Simulation summary

formula  system  method  remark  Bader charge of the Y atom [e]  total Bader charge of the ligands [e]  outward displacement of the Y atom [Å]  length of the Y atom's shortest bond to the surface [Å]  number of the Y atom's remaining bonds to the surface
clean Y2O3(111) surface of the bixbyite phase  top Y atom (originally bonded to 5 O) carrying 1 dmae (the surface has 1 H on its O atoms; dmae = 2-dimethylaminoethoxide), 1.94 nm² cell  r2SCAN+rVV10  a state may be metastable  2.20  -0.80  0.05  2.16  4